Simulation summary

Calculations on the Nb-Pt-Co compound NbPt$_{2}$Co (P4/mmm) with PBEsol yield a heat of formation of -0.50 eV atom⁻¹.